1. trigonal potassium cobalt rhodium fluoride (KCoRhF6) (P312): HSE06 hybrid DFT size of the largest magnetic moment inside any cobalt atomic sphere 2.66 μ_B
2. RaGa2SiS6 (P1): r2SCAN meta-GGA EFG tensor eigenvalue Vzz for Ra 3.62 ×10²¹ V/m², EFG asymmetry parameter η at the Ra site 0.84, EFG tensor eigenvalue Vzz for Si 0.66 ×10²¹ V/m², EFG asymmetry parameter η at the Si site 0.02
3. tetragonal MoPt9In2 intermetallic (P4/mmm): r2SCAN meta-GGA magnitude of the In quadrupole coupling constant 23.6 MHz, highest pure quadrupole resonance frequency of indium 3.93 MHz
4. monoclinic Cl6 Pb4 Se1 (Cm): HSE06 hybrid DFT computed direct gap Eg^dir 2.88 eV, computed band-gap energy (incl. SOC) 2.33 eV, computed Eg^dir (with SOC) 2.47 eV
5. orthorhombic lanthanum rhodium palladium silicide (La2Rh2PdSi3) (Amm2): r2SCAN meta-GGA closest Rh–Si contact distance 2.42 angstrom, nearest-neighbour spacing d(Si–Si) 2.45 angstrom, closest Pd–Si contact distance 2.49 angstrom, closest La–Pd contact distance 3.16 angstrom, closest La–Si contact distance 3.17 angstrom
6. tetragonal Ca2Au4ZnGa3 intermetallic (P-4m2): r2SCAN meta-GGA free-carrier plasma energy without interband screening 5.51 eV, minimum unscreened plasma energy over polarizations 4.10 eV, lowest plasmon energy 11.11 eV, Q_LSP (−ε′/ε″) at 633 nm 0.79, opaque-surface solar absorptance α_sol 27 %, VLT (10 nm film) 30 %
7. AgAuS2 (C2/m): HSE06 hybrid DFT computed direct gap Eg^dir 1.29 eV, computed band-gap energy (incl. SOC) 0.25 eV, computed Eg^dir (with SOC) 1.40 eV
8. Ba5Nb2O9(O2) (C2/c): r2SCAN shifted to the HSE06 gap static refractive index n(0) 1.99, optical dielectric constant 3.97, refractive index n (λ = 589 nm) 2.03, Δn (long-wavelength limit) 0.017, birefringence at a wavelength of 589 nm 0.018, Abbe coefficient 35
9. monoclinic potassium gold selenide (KAuSe3) (C2/c): r2SCAN+rVV10 enthalpy of formation -0.50 eV/atom
10. orthorhombic CaIrZn2 intermetallic (Cmcm): r2SCAN meta-GGA density of states at the Fermi level 0.45 per eV per atom
11. Ca2Au4Al3Ge (P-4m2): r2SCAN meta-GGA PDOS(EF) of calcium 3d orbitals per eV per atom of Ca 0.37, PDOS(EF) of gold 5d orbitals per eV per atom of Au 0.092, PDOS(EF) of aluminum 3p orbitals per eV per atom of Al 0.48, PDOS(EF) of germanium 4s orbitals per eV per atom of Ge 0.060, PDOS(EF) of germanium 4p orbitals per eV per atom of Ge 0.27
12. monoclinic cesium neptunium oxide (Cs5NpO5) (C2/m): r2SCAN+U average Bader volume of Cs 49.5 Å^3, average Bader volume of Np 13.9 Å^3, average Bader volume of O 16.5 Å^3
13. monoclinic La3Pd4Zn7 intermetallic (C2/m): r2SCAN meta-GGA elastic stiffness constant C46 5.2 GPa
14. monoclinic Ca1 Mn3 O13 P3 (P2_1/m): r2SCAN+U hole effective mass along [010] 2.4 m_0, mh* along a 6.6 m_0
15. monoclinic Br1 N1 O1 Pu2 (C2/m): r2SCAN shifted to the HSE06 gap computed absorption threshold measured from the band-gap energy 0.41 eV, threshold energy for direct absorption of 10 per micrometer 1.98 eV, α_direct at λ = 589 nm 25 per μm, ideal PCE at 0.5 μm absorber thickness (direct transitions only) 17.6 %
16. HfNb4Sb4 (I4/m): r2SCAN meta-GGA absorption cross section per unit volume of a small sphere in water from 400 to 700 nm 14 μm²/μm³, absorption cross section per unit volume of a small sphere in water from 700 to 1350 nm 5.2 μm²/μm³
17. cubic TiPtAuZn intermetallic (F-43m): r2SCAN meta-GGA average net Bader charge per Ti atom 1.61 e, average net Bader charge per Pt atom -1.21 e, average net Bader charge per Au atom -0.90 e, average net Bader charge per Zn atom 0.51 e
18. triclinic yttrium zirconium oxide (Y4Zr3O12) (P-1): r2SCAN shifted to the HSE06 gap threshold energy for direct absorption of 1 per micrometer 6.01 eV, computed absorption threshold measured from the band-gap energy 0.18 eV, threshold energy for direct absorption of 10 per micrometer 6.34 eV, α_direct at λ = 589 nm 0.00 per μm, ideal PCE at 0.5 μm absorber thickness (direct transitions only) 0.0 %
19. monoclinic zirconium molybdenum oxide (ZrMo2O8) (C2/m): r2SCAN+rVV10 elastic stiffness constant C46 -18.1 GPa
20. monoclinic strontium silver arsenide (Sr2AgAs2) (C2/m): r2SCAN+rVV10 silver 4d occupation number per atom 9.8, EF-referenced center of mass of the occupied Ag 4d partial DOS -5.80 eV, arsenic 4s occupation number per atom 1.7, EF-referenced center of mass of the occupied As 4s partial DOS -10.99 eV, arsenic 4p occupation number per atom 4.5, EF-referenced center of mass of the occupied As 4p partial DOS -2.72 eV
21. C32H26F10N2O4 (P-1): r2SCAN+rVV10 computed band-gap energy 3.11 eV
22. monoclinic gallium rhodium fluoride (GaRhF6) (C2/m): r2SCAN+rVV10 V/N 11.8 Å³/atom
23. La2NbPt3Si4 (P-4m2): r2SCAN meta-GGA N(EF) with SOC 0.38 per eV per atom, binding energy per atom relative to free atoms (SOC included) 5.87 eV/atom
24. C20H14CdN16S2 (P-1): r2SCAN+rVV10 shear elastic modulus 9.1 GPa, Young's modulus (Y) 23.5 GPa, Poisson ratio 0.29, theoretical density 1.91 g cm⁻³, bulk modulus 17.0 GPa, universal anisotropy index A^U 3.5